DFT results

low-density amorphous InGaZnO₄ (4.75 g/cm³), Zn atom (bonded to 3 O; to 4 O without the defect; 3.17 Å from the defect) at an O vacancy holding two H (charge +2; as one H on metal and a hydroxyl; the missing O was bonded to 1 In and 3 Zn; nearest metals Zn at 1.9 Å, In at 1.9 Å, Zn at 2.0 Å, Zn at 3.1 Å and Zn at 3.2 Å) | DFT (r2SCAN) (remark: not checked against measurements; a learned potential made the glass; without the cell's charged background, about 0.2 eV higher per unit of positive charge; with the core hole its sign may differ) | initial-state Zn 1s binding-energy shift (relative to its element's mean in the defect-free film): 0.99 eV | initial-state Zn 1s binding-energy shift (relative to the same atom without the defect): 0.36 eV